bare W(110) surface, reaction HfCp(NMe2)3 → C11H22HfN3* + H* (by C-H scission; HfCp(NMe2)3 = (cyclopentadienyl)tris(dimethylamido)hafnium) at a full inhibitor layer of butanethiol (bound by BuSH → C4H9* + S* + ½ H2; 2.7 per nm²), less one molecule per cell,, 1.48 nm² cell by r2SCAN+rVV10 (remark: an unconfirmed saddle) -> partial charge of the reacting C atom at the transition state from Bader analysis -0.50 e, partial charge of the reacting H atom at the transition state from Bader analysis -0.14 e
bare Cu(111) surface, reaction FC6H4NH2 → C6H5FN* + H* (by C-H scission), 0.88 nm² cell by r2SCAN+rVV10 -> partial charge of the reacting C atom at the transition state from Bader analysis -0.18 e, partial charge of the reacting H atom at the transition state from Bader analysis -0.10 e
bare Ru(0001) surface, reaction Pt(MeCp)Me3 → C9H15Pt* + H* (dissociative adsorption), 1.01 nm² cell by r2SCAN+rVV10 -> QTAIM (Bader) charge of the reacting C atom at the transition state -0.09 e, QTAIM (Bader) charge of the reacting H atom at the transition state 0.00 e
bare Mo(110) surface, reaction Ru(tmm)(CO)3 → C7H5O3Ru* + H* (by C-H scission; Ru(tmm)(CO)3 = tricarbonyl(trimethylenemethane)ruthenium) at a full inhibitor layer of aniline (bound by aniline → C6H6N* + ½ H2; 2.6 per nm²), 1.54 nm² cell by r2SCAN+rVV10 (remark: the inhibitors move aside, over an unknown barrier) -> partial charge of the reacting C atom at the transition state from Bader analysis -0.35 e, partial charge of the reacting H atom at the transition state from Bader analysis -0.21 e
OH-terminated α-cristobalite SiO2(101) with 4.9 OH nm⁻² as single silanols, reaction O-AlEt2* + NH2 → O-AlEt(CH2CH2)* + NH3 (hydrogen abstraction by a radical; following O-H* + AlEt3 → O-AlEt2* + C2H6; the grafted Al is bonded to one O and one OH of the surface), 1.63 nm² cell by r2SCAN+rVV10 (remark: charges from the smooth valence density) -> Bader charge QB (reacting C, TS) -0.01 e, Bader charge QB (reacting H, TS) 0.16 e, Bader charge QB (reacting N, TS) -1.02 e
H-passivated 4H-SiC(000-1), reaction SiCl2(g) + H* → SiHCl2* (insertion in a surface bond) at a surface C atom, 0.98 nm² cell by r2SCAN+rVV10 -> QTAIM (Bader) charge of the reacting C atom at the transition state -2.42 e, QTAIM (Bader) charge of the reacting H atom at the transition state -0.26 e, QTAIM (Bader) charge of the reacting Si atom at the transition state 2.02 e